* clean Cu(111), surface Cu atom (bonded to H and 9 Cu; level with the adsorbate-free surface's top heavy atom; one of 2 alike) beside the adsorbed product of the step GeH4 → GeH3* + H*, at a coverage of 1.14/nm²: r2SCAN on r2SCAN+rVV10 geometries (remark: the product may have lower forms) Bader charge of Cu (ground state) 0.07 e, Bader charge of Cu (with the core hole, counting its charge) 0.56 e